Simulation summary

crystal, system, method, remark, tr(ε∞)/3
"ZrO2 with the monoclinic P21/c structure, Na acceptors on 6.25% of the cation sublattice, O-site vacancies (4.69%) providing charge compensation", "stress-free, one quasi-random Zr30Na2O61 cell", r2SCAN meta-GGA, not checked against measurements, 4.64
polar orthorhombic (Pca21) HfO2 with V on 12.5% of the cation sites and N on 6.25% of the anion sites, "stress-free, one quasi-random Hf28V4O60N4 cell", DFT (PBEsol), not checked against measurements, 5.58